Calculated properties

## V₂Fe₃Pt₄ [C2/m]
DFT-r2SCAN results
N(E_F) with SOC: 0.53 per eV per atom
SOC-corrected cohesive energy: 5.29 eV atom⁻¹